First-principles data

At the HSE06 with spin–orbit coupling level, CdSe (cadmium selenide) (P63mc, hexagonal) shows an a-axis electrical conductivity per relaxation time σ/τ of the undoped material at 900 K of 0.00071 ×10¹⁸ per Ω m s and an intrinsic σ/τ along c at 900 K of 0.00074 ×10¹⁸ per Ω m s.